gas-phase dissociative electron attachment e⁻ + ReO(NMe2) → ReO⁻ + NMe2 | B2GP-PLYP-D3(BJ)//ωB97X-D3(BJ) (remark: not checked against measurements) | thermochemical threshold at 0 K: 2.63 eV
gaseous Ru(CO)4(OH2)⁺, doublet, cation of: aquatetracarbonylruthenium | ωB97X-D3(BJ) | largest carbon–ruthenium–oxygen bond angle: 168 °
p(2×1)-O/Mo(110) (0.5 ML, threefold hollow), surface Mo atom (bonded to O and 10 Mo, and to C of the adsorbate; 1.1 Å below the adsorbate-free surface's top heavy atom) beside intact adsorbed benzaldehyde, coverage = 0.89/nm2 | r2SCAN on r2SCAN+rVV10 geometries | Bader atomic charge q(Mo) in the electronic ground state: 0.51 e | Mo Bader charge (core-hole state, incl. hole charge): 0.05 e
the gas-phase reaction Ti(NiPr2)4 → Ti(NiPr2)3 + NiPr2 | r2SCAN-D4//PBE0-D3(BJ) (remark: not checked against measurements) | enthalpy of bond dissociation at 298 K: 234.5 kJ mol⁻¹
β-phase Si₃N₄(0001) covered by 6.0 OH and 6.0 NH per nm², reaction O-H* + Ru(EtCp)2 → O-Ru(EtCp)* + EtCpH (Ru(EtCp)2 = bis(ethylcyclopentadienyl)ruthenium) at a full inhibitor layer of (dimethylamino)trimethylsilane (bound by SiMe3(NMe2) + H* → SiC3H9* + C2H7N; 2.0 per nm²), slab cell with a surface area of 1.50 nm² | r2SCAN+rVV10 (remark: an unconfirmed saddle; the slab has a lower form) | atoms-in-molecules (AIM) charge of the reacting O atom at the transition state: -1.55 e | atoms-in-molecules (AIM) charge of the reacting H atom at the transition state: 0.11 e | atoms-in-molecules (AIM) charge of the reacting Ru atom at the transition state: 0.79 e | atoms-in-molecules (AIM) charge of the reacting C atom at the transition state: -0.03 e
bixbyite In2O3 (space group Ia-3), interstitial Ag | DD-RSH-CAM | shortest Ag–O bond length, q = +3: 2.18 angstrom | shortest Ag–O bond length, q = +2: 2.17 angstrom | shortest Ag–O bond length, q = +1: 2.38 angstrom
initially unmodified, bare monoclinic ZrO₂(1̄11) in which 6.8 O per square nanometre have each given way to 2 F, reaction O(surface) + 2 HF(g) → 2 F(surface) + H2O(g), A = 1.33 nm² per surface cell | r2SCAN+rVV10 (remark: not checked against measurements) | cumulative average reaction energy up to this coverage, starting from zero: -1.93 eV | mean differential reaction energy over the coverage step from 5.3 per nm² to this coverage: -1.46 eV
N atom transfer from adsorbed CH₂N to the Si-terminated Mo₃Si(110) surface, leaving CH₂* | r2SCAN+rVV10//rev-vdW-DF2 (remark: not checked against measurements) | energy of reaction with all species adsorbed separately: 0.40 eV
CoSi₂(111) without adsorbates, its outer trilayer consisting of one Co plane between two Si planes, F atom (in FS; bonded to S) of reacted SF4 (split into FS (on Co and Si) and 3 × F (on Si)), coverage = 0.91/nm2 | PBEsol ΔSCF on r2SCAN+rVV10 geometries (remark: its lab check passed, but had no case like this; other products may be lower) | binding energy Eb of the fluorine 1s level with respect to the Fermi energy after calibration to one experimental line: 684.40 eV
protonolysis channel of the gas-phase WF₆ + (CH₃)₂NNH₂ reaction leading to W(CH₃N(CH₃)NH)F₅ + HF | transition-state theory with Eckart tunneling on PW6B95-D3(BJ)//ωB97X-D3(BJ) (remark: the same calculation in ωB97M-V missed its lab check on rates) | log10 of the high-pressure-limit rate constant (cm³ molecule⁻¹ s⁻¹) at 100 °C: -23.8 | log10 of the high-pressure-limit rate constant (cm³ molecule⁻¹ s⁻¹) at 200 °C: -22.1 | log10 of the high-pressure-limit rate constant (cm³ molecule⁻¹ s⁻¹) at 300 °C: -20.9 | log10 of the high-pressure-limit rate constant (cm³ molecule⁻¹ s⁻¹) at 400 °C: -20.0
strained Si₀.₅Ge₀.₅(001)-(2×1):H, lattice-matched in plane to Si (−2.0%), with the reaction site excluded from the H coverage, reaction Cl* + H* → HCl(g) (recombinative desorption) at the two atoms of one dimer (Si-Cl and Si-H), lateral cell area of 2.36 nm² | HSE06-D3(BJ)//r2SCAN+rVV10 (remark: not checked against measurements; one random arrangement of the alloy) | energy change of reaction, final state = separated products: 2.97 eV | surface reaction energy excluding product desorption: 2.69 eV | energy of desorption of the gaseous product: 0.28 eV
hydrogen abstraction from N₂H₄* by acac*, yielding NH₂NH* and Hacac*, on Ir(211), Hacac: acetylacetone (enol), acac: acetylacetonate | optB88-vdW//rev-vdW-DF2 (remark: not checked against measurements) | energy of reaction with all species adsorbed separately: 0.10 eV
a-HfO₂ with an OH site density of 6.7 sites/nm², (cyclopentadienyl)tris(dimethylamido)hafnium adsorbed on a full inhibitor layer of butyltrihydroxysilane (bound by Si(nBu)(OH)3 + OH* → SiC4H11O3* + H2O; 4.2 per nm²), slab cell with a surface area of 1.19 nm² | transition-state theory on ωB97M-V//r2SCAN+rVV10 (remark: not checked against measurements; one patch of a glass that a learned potential made; the reference layer relaxed to a lower form; with estimated vibrations) | activation energy for molecular desorption from the Arrhenius equation at 250 °C: 0.85 eV | 150 °C rate constant for desorption as the intact molecule, as log10(k/s⁻¹): 8.9 | 250 °C rate constant for desorption as the intact molecule, as log10(k/s⁻¹): 10.9 | 350 °C rate constant for desorption as the intact molecule, as log10(k/s⁻¹): 12.2
t-ZrO₂:Al (P42/nmc) with 6.25% Al on the cation sublattice and 1.56% charge-compensating V_O on the O sublattice, εxx = εyy = -2% referred to the polar phase's (111) plane, this phase's own lowest-energy orientation, one SQS realization, Zr₃₀Al₂O₆₃ | r2SCAN meta-GGA (remark: not checked against measurements; the tetragonal cell has distorted in this method) | min(apc, bpc, cpc): 5.088 angstrom | intermediate axis length of the pseudocubic unit cell: 5.093 angstrom | length of the longest pseudocubic cell edge: 5.252 angstrom
*CH₃C(C)CHC(C)CH₂ → *CH₃C(C)CHC(C)CH + *H over Ru(0001) | optB88-vdW//rev-vdW-DF2 (remark: not checked against measurements) | energy of reaction with all species adsorbed separately: 0.30 eV
amorphous InGaZnO₄, O atom (bonded to 1 In and 2 Ga at 1.79 to 2.13 Å), defect-free, melt-quenched sample 4 | r2SCAN meta-GGA (remark: such values missed their lab check; a learned potential made the glass) | ¹⁷O quadrupolar coupling constant C_Q: -4.30 MHz | ηQ: 0.86
5-layer stack of WSe2 in AbA BcB CaC BcB CbC stacking, stacking listed bottom to top, anions in uppercase | DFT-LDA (remark: not checked against measurements) | interlayer distance between the facing atomic planes of layers 1 and 2 from the bottom: 3.080 angstrom | interlayer distance between the facing atomic planes of layers 2 and 3 from the bottom: 3.087 angstrom | interlayer distance between the facing atomic planes of layers 3 and 4 from the bottom: 3.089 angstrom | interlayer distance between the facing atomic planes of layers 4 and 5 from the bottom: 3.065 angstrom
chlorine-terminated Si(001)-2×1 surface, reaction SiH4(g) + Cl* → SiH3* + HCl(g) (exchange with a surface group; the two bonds swap partners) at a surface Si atom, lateral cell area of 2.36 nm² | HSE06-D3(BJ)//r2SCAN+rVV10 (remark: not checked against measurements; other bonds change too) | activation energy with respect to the adsorbed reactant: 1.86 eV | ETS relative to separated reactants: 1.70 eV | ΔE‡_rev (adsorbed products): 1.13 eV
gas-phase reaction [La(OiPr)3]2 → 2 La(OiPr)3 | r2SCAN-D4//PBE0-D3(BJ) (remark: not checked against measurements) | Δ_dissH(298 K): 212.4 kJ mol⁻¹
H_i defect in amorphous In-Ga-Zn oxide, cation ratio In:Ga:Zn = 10:1:1, structure 3, 177 atoms per cell | r2SCAN + transition-state theory (remark: a learned potential made the glass; the activation energy is too high, to judge by measurements) | Arrhenius activation energy of the defect diffusivity (q = +1, 100–400 °C): 1.20 eV | log10 D0 (cm²/s), q = +1, 100–400 °C: -1.3
H loss from cyclo[CH₂CH₂CH₂CH₂CH₂CH₂CH₂CH₂]* to the surface, giving cyclo[CH₂CH₂CH₂CH₂CH₂CH₂CH₂CH]* + H*, on Cu(111) | harmonic transition-state theory on RPBE//rev-vdW-DF2 (remark: the reactant is unbound in this method, so this means little) | log10 k_fwd (s⁻¹) at 200 °C: -5.0 | log10 k_fwd (s⁻¹) at 300 °C: -1.9 | log10 k_fwd (s⁻¹) at 400 °C: 0.3
gaseous TaHCl3, name: trichlorohydridotantalum | binary-encounter-Bethe (BEB) theory on Hartree-Fock orbitals with an ωB97M-V threshold (remark: not checked against measurements; Hartree-Fock's electronic state may differ from DFT's) | total electron-impact ionization cross section Q_ion(8 eV): 0.0154 Å² | total electron-impact ionization cross section Q_ion(10 eV): 0.222 Å² | total electron-impact ionization cross section Q_ion(12 eV): 0.414 Å² | total electron-impact ionization cross section Q_ion(15 eV): 1.46 Å² | total electron-impact ionization cross section Q_ion(20 eV): 4.98 Å² | total electron-impact ionization cross section Q_ion(30 eV): 9.40 Å²
Y–Sc co-doped polar o-phase ZrO₂ (Pca2_1) with Y on 3.12% and Sc on 3.12% of cation sites, compensated by vacancies on 1.56% of O sites, stress-free, one Zr₃₀YScO₆₃ SQS, monodomain, 1 = long axis, 3 = polarization direction with fluorite as the nonpolar reference | HSE06 hybrid DFT (remark: not checked against measurements) | stress-form piezoelectric constant (e33): -1.19 C m⁻² | stress-form piezoelectric constant (e31): -1.67 C m⁻² | stress-form piezoelectric constant (e32): -1.56 C m⁻² | stress-form piezoelectric constant (e15): -0.26 C m⁻² | stress-form piezoelectric constant (e24): 0.64 C m⁻²
gaseous C2H5I, name: iodoethane | ωB97M-V without VV10//ωB97X-D3(BJ) (remark: not checked against measurements) | isotropic static electronic polarizability: 9.26 Å3
polar orthorhombic (Pca21) Hf₀.₅Zr₀.₅O₂ with La on 6.25% of the cation sites and compensating vacancies on 1.56% of the O sites, εxx = εyy = -3% referred to the polar phase's (111) plane, this phase's own lowest-energy orientation, one SQS realization, Hf₁₅Zr₁₅La₂O₆₃ | HSE06 on r2SCAN+rVV10 geometries (remark: not checked against measurements) | energy above the polar Pca2_1 film: -1.5 meV per formula unit
the gas-phase reaction Pd(OAc)2 → Pd(OAc) + OAc | PBE0-D3(BJ) (remark: not checked against measurements) | enthalpy of bond dissociation at 298 K: 326.4 kJ mol⁻¹ | entropy change of the reaction at 298 K and 1 bar: 215 J/(mol K)
hydroxylated (0001) surface of wurtzite ZnO with 5.6 nm⁻² bridging OH, after Br-for-OH exchange of 0.9 nm⁻², A = 1.08 nm² per surface cell | rev-vdW-DF2//r2SCAN+rVV10 (remark: a rebuilt layer, which a real surface needn't reach; the polar slab has an unscreened field) | change in vacuum level on surface modification, aligned to the potential in the slab interior: 0.76 eV
2H-WS₂, interstitial aluminum | HSE06 hybrid DFT (remark: a lower state may be missing; this method missed its lab check) | charge-state transition level (2+/+) referenced to the VBM: 0.36 eV | charge-state transition level (2+/+) under the CBM: 1.23 eV
a-In–Ga–Zn–O with cation ratio In:Ga:Zn = 1:1:4, O atom (bonded to 1 In and 3 Zn at 1.94 to 2.21 Å), defect-free, melt-quenched sample 3 | HSE06 on r2SCAN geometries (remark: such values missed their lab check; a learned potential made the glass; the sign means little, as η is near 1) | ¹⁷O quadrupolar coupling constant C_Q: -2.78 MHz
RuSi (space group Pm3̄m), freestanding 0.42 nm (111) film, 5 atomic planes, both outermost planes Si, [101̄] transport at 300 K | RPBE on rescaled r2SCAN geometries (remark: not checked against measurements) | ballistic electrical conductance per unit transverse length: 4.68 G₀/nm | ballistic conductance per unit area: 0.853 ×10¹⁵ S/m² | specific ballistic conductance (G/A) divided by its bulk value: 1.93 | conductivity relative to bulk at the same constant relaxation time: 1.21
native copper oxide modeled as Cu₂O(100) with 5.6 bridging OH nm⁻², reaction C6H6N* + H2 → aniline + H* at a full inhibitor layer of aniline (bound by aniline + OH* → C6H6N* + H2O; 4.2 per nm²), slab cell with a surface area of 1.43 nm² | r2SCAN+rVV10 | atoms-in-molecules (AIM) charge of the reacting N atom at the transition state: -1.19 e
ZrCl4 adsorbed on Ge(100)-(2×1), with one OH and one H on each dimer, and every OH on the same side of the row, coverage 0.78 per nm², reacted: split into ZrOHCl3 (with OH from the surface, on O) and Cl (on Ge), 1 Zr-Cl bond opened | ωB97M-V//r2SCAN+rVV10 (remark: not checked against measurements; other products may be lower) | reactive adsorption energy from the gas (negative if exothermic): -1.90 eV